First-principles data

optB88-vdW//r2SCAN+rVV10 gives the reaction Ru(PhEt)(Et-chd) → Ru(PhEt)* + Et-chd* (Ru(PhEt)(Et-chd) = (1-ethyl-1,4-cyclohexadiene)(ethylbenzene)ruthenium) at a full inhibitor layer of ethanol (bound by EtOH → C2H5O* + ½ H2; 6.7 per nm²), less one molecule per cell, on TiN (100), bare (surface cell area 1.78 nm²) (remark: not checked against measurements; from a constrained structure, not a true saddle; its electronic state is in doubt) a transition-state energy (relative to the separated reactants) of 4.54 eV, an activation barrier (from the adsorbed state) of 5.52 eV and a shift of the transition-state energy by the inhibitor (inhibited less uninhibited surface, each at its best site) of 4.57 eV.

optB88-vdW//r2SCAN+rVV10 gives the reaction MoO2Cl2 → MoO2Cl* + Cl* at a full inhibitor layer of acetylacetone (enol) (bound by Hacac + OH* → C5H7O2* + H2O; 3.3 per nm²), less one molecule per cell, on a-HfO₂ (6.7 OH/nm²) (surface cell area 1.19 nm²) (remark: not checked against measurements; from a constrained structure, not a true saddle; one patch of a glass that a learned potential made; the top may be a constrained point on the way into the layer) a transition-state energy (relative to the separated reactants) of 0.04 eV and a shift of the transition-state energy by the inhibitor (inhibited less uninhibited surface, each at its best site) of 1.55 eV.

optB88-vdW//r2SCAN+rVV10 predicts that the reaction HfCl4 → HfCl3* + Cl* at a full inhibitor layer of acetylacetone (enol) (bound by Hacac → C5H7O2* + ½ H2; 2.4 per nm²) on clean (111) facet of Pt (surface cell area 1.67 nm²) (remark: not checked against measurements) has a transition-state energy (relative to the separated reactants) of -0.28 eV, an activation barrier (from the adsorbed state) of 0.72 eV, a shift of the transition-state energy by the inhibitor (inhibited less uninhibited surface, each at its best site) of 0.95 eV and a reaction energy (from the separated reactants to the adsorbed products) of -0.44 eV.

HSE06-D3(BJ)//r2SCAN+rVV10 predicts that the reaction [C2H3O2]* + Mo(NtBu)2(NMe2)2 → NMe2* + [C2H3O2]Mo(NtBu)2(NMe2) (Mo(NtBu)2(NMe2)2 = bis(tert-butylimido)bis(dimethylamido)molybdenum) at a full inhibitor layer of acetic acid (bound by AcOH + OH* → C2H3O2* + H2O; 3.4 per nm²) on a-SiO₂ (4.1 OH/nm²) (surface cell area 1.45 nm²) (remark: not checked against measurements; from a constrained structure, not a true saddle; one patch of a glass that a learned potential made; the slab has a lower form) has a transition-state energy (relative to the separated reactants) of 0.52 eV and an activation barrier (from the adsorbed state) of 1.45 eV.

r2SCAN on r2SCAN+rVV10 geometries predicts that the reaction C=C + H2O → C(OH)-CH of one molecule with one C=C bond in a-C:H with a hydrogen content of 36 at.% (simulation cell C₉₆H₅₄) (mean value for 3 representative bonds) (remark: barely checked against measurements; the glass is a bond-switching model; probably about 0.2 eV too low, to judge by coupled cluster on molecules) has a transition-state energy (relative to the free gas and the empty glass) of 2.81 eV and an activation barrier (from the molecule's lowest state beside the bond) of 2.53 eV.

RPBE//r2SCAN+rVV10 gives the reaction C3H9Si* + H2O → C3H10Si + OH* at a full inhibitor layer of chlorotrimethylsilane (bound by SiMe3Cl → SiC3H9* + Cl*; 2.0 per nm²) on clean (110) facet of W (surface cell area 1.48 nm²) (remark: r2SCAN+rVV10 missed its lab check on layers' densities and losses; the products lie above the transition state) a transition-state energy (relative to the separated reactants) of 0.52 eV.

RPBE//r2SCAN+rVV10 gives the reaction Hf(MeCp)2Me(OMe) → Hf(MeCp)2(OMe)* + Me* (Hf(MeCp)2Me(OMe) = methoxo(methyl)bis(methylcyclopentadienyl)hafnium) on clean (110) facet of Mo (surface cell area 1.12 nm²) (remark: r2SCAN+rVV10 missed its lab check on barriers) a transition-state energy (relative to the separated reactants) of 1.42 eV.

r2SCAN+rVV10 gives the reaction O-H* + HfCp2Me2 → O-Hf(C5H5)2Me* + CH4 (HfCp2Me2 = bis(cyclopentadienyl)dimethylhafnium) on amorphous Al2O3 with 7.2 OH per nm² (1.11 nm² cell) (remark: this method missed its lab check on barriers; one patch of a glass that a learned potential made; the slab has a lower form) a transition-state energy (relative to the separated reactants) of -0.74 eV.

r2SCAN+rVV10 predicts that the reaction Ru(chd)(CO)3 → Ru(chd)(CO)2* + CO* (Ru(chd)(CO)3 = tricarbonyl(1,3-cyclohexadiene)ruthenium) at a full inhibitor layer of trimethoxy(propyl)silane (bound by Si(nPr)(OMe)3 → SiC6H15O3* + ½ H2; 1.9 per nm²) on bare Ru(0001) (1.57 nm² cell) (remark: not checked against measurements; the inhibitors move aside, over an unknown barrier; the top may be a constrained point on the way into the layer) has a transition-state energy (relative to the separated reactants) of 0.57 eV and a shift of the transition-state energy by the inhibitor (inhibited less uninhibited surface, each at its best site) of 4.63 eV.

optB88-vdW//r2SCAN+rVV10 predicts that the reaction RuO4 → RuO3* + O* at a full inhibitor layer of ethanethiol (bound by EtSH → C2H5S* + ½ H2; 6.1 per nm²), less one molecule per cell, on bare Cu(111) (1.48 nm² cell) (remark: not checked against measurements; from a constrained structure, not a true saddle) has a transition-state energy (relative to the separated reactants) of -1.61 eV, an activation barrier (from the adsorbed state) of 0.87 eV and a shift of the transition-state energy by the inhibitor (inhibited less uninhibited surface, each at its best site) of 0.29 eV.

r2SCAN on r2SCAN+rVV10 geometries gives the reaction Si-O + NH3 → Si-NH2 + H-O of one molecule with one Si-O bond in amorphous Al2SiO5 (at one 1.66 Å bond picked as typical, with the attacked Si bonded to 4 O, and the leaving O to 1 Si and 2 Al at angles of 106° and 116° to the bond) (remark: barely checked against measurements; a learned potential made the glass; other bonds change too; probably about 0.2 eV too low, to judge by coupled cluster on molecules; the search is unsure in glasses with a metal; the attacked bond doesn't fully break) a transition-state energy (relative to the free gas and the empty glass) of 2.33 eV.

HSE06-D3(BJ)//r2SCAN+rVV10 gives the reaction [C5H7O2]* + Mo(PhEt)2 → [C5H7O2]Mo(PhEt)* + PhEt (Mo(PhEt)2 = bis(ethylbenzene)molybdenum) at a full inhibitor layer of acetylacetone (enol) (bound by Hacac + NH2* → C5H7O2* + NH3; 3.4 per nm²) on NH₂/NH-terminated amorphous Si₃N₄ (4.3 NH₂/nm², 4.3 NH/nm²) (surface cell area 1.16 nm²) (remark: not checked against measurements; from a constrained structure, not a true saddle; its edge-sharing tetrahedra may be unusually reactive; one patch of a glass that a learned potential made; the products lie above the transition state; the slab has a lower form) a transition-state energy (relative to the separated reactants) of 1.24 eV.

PBE0-D3(BJ) on r2SCAN+rVV10 geometries gives the reaction Si-O + H2O → Si-OH + H-O of one molecule with one Si-O bond in amorphous phase of Y₂Si₂O₇ (scission of one typical 1.66 Å bond, first shell of attacked Si: 4 O, of departing O: 1 Si + 2 Y, O-centered angles involving this bond 99° and 126°) (remark: barely checked against measurements; a learned potential made the glass; other bonds change too; probably about 0.2 eV too low, to judge by coupled cluster on molecules; the search is unsure in glasses with a metal; a higher saddle may lie on the way) a transition-state energy (relative to the free gas and the empty glass) of 1.26 eV.

r2SCAN+rVV10 predicts that the reaction [C4H9O3P]H* + MoO2Cl2 → [C4H9O3P]MoO2Cl* + HCl at a full inhibitor layer of butylphosphonic acid (bound by BuPO3H2 + OH* → PC4H10O3* + H2O; 3.4 per nm²) on native oxide of molybdenum, modeled as amorphous MoO₃ with 4.1 OH per nm² (surface cell area 1.46 nm²) (remark: not checked against measurements; from a constrained structure, not a true saddle; one patch of a glass that a learned potential made) has a transition-state energy (relative to the separated reactants) of -0.20 eV and an activation barrier (from the adsorbed state) of 0.49 eV.

PBE0-D3(BJ) on r2SCAN+rVV10 geometries predicts that the reaction Si-O + H2 → Si-H + H-O of one molecule with one Si-O bond in porous organosilicate glass (SiCOH) with two methyl groups to three Si (modelled as Si27C18O45H54) (at one 1.62 Å bond picked for a low transition state, with the attacked Si bonded to 3 O and 1 C, and the leaving O to 2 Si at an angle of 136° to the bond) (remark: barely checked against measurements; the glass is a bond-switching model; probably about 0.2 eV too low, to judge by coupled cluster on molecules) has a transition-state energy (relative to the free gas and the empty glass) of 2.45 eV and an activation barrier (from the molecule's lowest state beside the bond) of 2.57 eV.

rev-vdW-DF2 on r2SCAN+rVV10 geometries gives the reaction Si-O + HCl → Si-Cl + H-O of one molecule with one Si-O bond in Si₃₂C₁₆O₄₈H₃₂ model of organosilicate glass (SiCOH) in which one bridge in four is CH₂ (attack at the Si of one SiO4 unit, 1.62 Å bond taken as typical, leaving O shared by 2 Si with a bridging angle of 144°) (remark: barely checked against measurements; the glass is a bond-switching model; probably about 0.2 eV too low, to judge by coupled cluster on molecules; the attacked bond doesn't fully break) a transition-state energy (relative to the free gas and the empty glass) of 1.44 eV and an activation barrier (from the molecule's lowest state beside the bond) of 1.76 eV.